Simulation summary

r2SCAN+U predicts that O3-NaVO$_{2}$ has a density of 4.21 g cm⁻³ and an energy relative to competing phases of -68 meV atom⁻¹.
r2SCAN+rVV10 gives La$_{6}$SnSb (space group Fm$\bar{3}$m) a density of 7.17 g cm⁻³, an energy relative to competing phases of 35 meV atom⁻¹, a cohesive energy (E$_{coh}$) of 4.62 eV/atom and a density of states at the Fermi level of 1.20 per eV per atom.
r²SCAN gives CuTaCl6 (space group R3) a density of 3.79 g cm⁻³, an energy relative to competing phases of 35 meV atom⁻¹ and a cohesive energy (E$_{coh}$) of 3.77 eV/atom.
r²SCAN gives L12 scandium trialuminide a density of 3.06 g cm⁻³, an energy relative to competing phases of -83 meV atom⁻¹, a cohesive energy (E$_{coh}$) of 4.18 eV/atom and a density of states at the Fermi level of 0.30 per eV per atom. Measurements on it find a density of 3.032 g/cm³ (X-ray density).
r2SCAN+rVV10 gives AuS (space group C2/m) a density of 9.09 g cm⁻³, a cohesive energy (E$_{coh}$) of 3.49 eV/atom and a density of states at the Fermi level of 0.06 per eV per atom.
r2SCAN+rVV10 gives CdSbS$_{2}$Br (space group C2/m) a density of 5.12 g cm⁻³, an energy relative to competing phases of -19 meV atom⁻¹ and a cohesive energy (E$_{coh}$) of 3.00 eV/atom.
PBEsol gives NbW$_{2}$Al (space group P4$_{2}$/mmc) a density of 12.88 g cm⁻³ and a density of states at the Fermi level of 0.42 per eV per atom.
r2SCAN+rVV10 gives Li$_{2}$CeBr$_{2}$Cl$_{4}$ (space group C2/m) a density of 3.28 g cm⁻³, an energy relative to competing phases of 39 meV atom⁻¹ and a cohesive energy (E$_{coh}$) of 3.80 eV/atom.
r²SCAN gives NaCa$_{2}$BiH$_{2}$ (space group Cmcm) a density of 3.92 g cm⁻³, an energy relative to competing phases of 57 meV atom⁻¹ and a cohesive energy (E$_{coh}$) of 2.74 eV/atom.
r2SCAN+rVV10 gives Li$_{4}$Al$_{3}$H$_{3}$ (space group R$\bar{3}$m) a density of 1.63 g cm⁻³, a cohesive energy (E$_{coh}$) of 2.74 eV/atom and a density of states at the Fermi level of 0.169 per eV per atom.
PBE gives ThMn$_{2}$Al$_{3}$ (space group P6/mmm) a density of 6.62 g cm⁻³, an energy relative to competing phases of 37 meV atom⁻¹, a cohesive energy (E$_{coh}$) of 4.36 eV/atom and a density of states at the Fermi level of 0.78 per eV per atom.
r²SCAN gives BaB$_{2}$O$_{3}$F$_{2}$ (space group P31m) a density of 4.67 g cm⁻³, an energy relative to competing phases of 16 meV atom⁻¹ and a cohesive energy (E$_{coh}$) of 6.28 eV/atom.
r²SCAN predicts that KCo$_{2}$As$_{2}$ (space group I4/mmm) has a density of 5.33 g cm⁻³, a cohesive energy (E$_{coh}$) of 3.58 eV/atom and a density of states at the Fermi level of 0.358 per eV per atom.
r²SCAN gives TiSnO$_{4}$ (space group Pm) a density of 5.61 g cm⁻³, an energy relative to competing phases of 34 meV atom⁻¹ and a cohesive energy (E$_{coh}$) of 5.78 eV/atom.
r²SCAN predicts that LaSbS$_{3}$ (space group Pna2$_{1}$) has a density of 4.62 g cm⁻³, an energy relative to competing phases of 22 meV atom⁻¹ and a cohesive energy (E$_{coh}$) of 4.46 eV/atom.
r²SCAN gives La2C3 (space group I-43d) a density of 6.04 g cm⁻³, an energy relative to competing phases of 14 meV atom⁻¹, a cohesive energy (E$_{coh}$) of 6.44 eV/atom and a density of states at the Fermi level of 0.46 per eV per atom. Experimentally, it has a density of 6.07 g/cm³ (Pu2C3 type, X-ray).
r²SCAN predicts that Y$_{2}$H$_{5}$ (space group P4/mmm) has a density of 4.39 g cm⁻³, an energy relative to competing phases of 22 meV atom⁻¹, a cohesive energy (E$_{coh}$) of 3.57 eV/atom and a density of states at the Fermi level of 0.12 per eV per atom.
r2SCAN+rVV10 gives disodium sulfide (Na$_{2}$S) (space group P6$_{3}$mc) a density of 2.05 g cm⁻³, an energy relative to competing phases of 78 meV atom⁻¹ and a cohesive energy (E$_{coh}$) of 2.97 eV/atom. As measured, Na2S (Fm-3m) has a cohesive energy of 208 kcal/mol (298 K). As measured, Na2S (fluorite, Fm-3m) has a density of 1.86 g/cm³ (pycnometric).
r²SCAN gives cupric sulfide (CuS) (space group F$\bar{4}$3m) a density of 4.59 g cm⁻³, an energy relative to competing phases of 14 meV atom⁻¹ and a density of states at the Fermi level of 0.83 per eV per atom. When CuS (covellite, P63/mmc) is measured, the density is 4.64 g/cm³ (294.35 K, natural mineral).
r²SCAN gives ScNb3Ru4 (space group P4/mmm) a density of 9.57 g cm⁻³, a cohesive energy (E$_{coh}$) of 6.47 eV/atom and a density of states at the Fermi level of 0.79 per eV per atom.
r2SCAN+rVV10 predicts that Cs2Ag3BH4 (space group R3m) has a density of 4.63 g cm⁻³, an energy relative to competing phases of 44 meV atom⁻¹, a cohesive energy (E$_{coh}$) of 2.91 eV/atom and a density of states at the Fermi level of 0.16 per eV per atom.
r²SCAN predicts that YRe$_{2}$SiC (space group Cmcm) has a density of 10.75 g cm⁻³, an energy relative to competing phases of -29 meV atom⁻¹, a cohesive energy (E$_{coh}$) of 6.84 eV/atom and a density of states at the Fermi level of 0.43 per eV per atom.
r²SCAN gives Nb$_{6}$AuPb (space group Pm$\bar{3}$) a density of 10.84 g cm⁻³, an energy relative to competing phases of 65 meV atom⁻¹, a cohesive energy (E$_{coh}$) of 5.62 eV/atom and a density of states at the Fermi level of 1.46 per eV per atom.
r²SCAN gives CoCuBe$_{2}$ (space group P4/mmm) a density of 6.49 g cm⁻³, an energy relative to competing phases of -15 meV atom⁻¹, a cohesive energy (E$_{coh}$) of 4.26 eV/atom and a density of states at the Fermi level of 0.19 per eV per atom.
r²SCAN predicts that Ba$_{3}$GeO (space group R$\bar{3}$c) has a density of 5.37 g cm⁻³, an energy relative to competing phases of -25 meV atom⁻¹ and a cohesive energy (E$_{coh}$) of 4.08 eV/atom.
HSE06 gives CaGaN (space group P4/nmm) a density of 4.28 g cm⁻³ and an energy relative to competing phases of 7 meV atom⁻¹. In the lab, CaGaN (phase not stated) shows a density of 4.268 g/cm³ (tetragonal, X-ray density).
r2SCAN+rVV10 predicts that PrB$_{2}$C$_{2}$ (space group P4/mbm) has a density of 5.51 g cm⁻³, an energy relative to competing phases of -105 meV atom⁻¹ and a density of states at the Fermi level of 0.19 per eV per atom.
r²SCAN predicts that ZnCN2 (space group C2/c) has a density of 3.46 g cm⁻³, an energy relative to competing phases of 42 meV atom⁻¹ and a cohesive energy (E$_{coh}$) of 4.77 eV/atom.
r²SCAN predicts that Sc3Ru3SiAs2 (space group P-62m) has a density of 7.18 g cm⁻³, an energy relative to competing phases of -98 meV atom⁻¹, a cohesive energy (E$_{coh}$) of 5.74 eV/atom and a density of states at the Fermi level of 0.26 per eV per atom.
r²SCAN gives ordered SrMg$_{1.2}$Hg$_{0.8}$P$_{2}$ (space group C2/m) a density of 4.78 g cm⁻³, an energy relative to competing phases of 36 meV atom⁻¹ and a cohesive energy (E$_{coh}$) of 3.08 eV/atom.
r2SCAN+rVV10 predicts that Mg2Zn2Nb2O9 (space group P-3c1) (no spin) has a density of 5.26 g cm⁻³ and a cohesive energy (E$_{coh}$) of 5.73 eV/atom.
r²SCAN gives LiPN$_{2}$ (space group I$\bar{4}$2d) a density of 2.95 g cm⁻³, an energy relative to competing phases of -212 meV atom⁻¹ and a cohesive energy (E$_{coh}$) of 4.60 eV/atom.